Calculated properties

Within r²SCAN, Bi (space group Im-3m) is found to have an electronic density of states near the Fermi level (within about 0.4 eV) of 0.639 states/eV per atom and an energy relative to the R-3m phase of 232.8 meV per atom.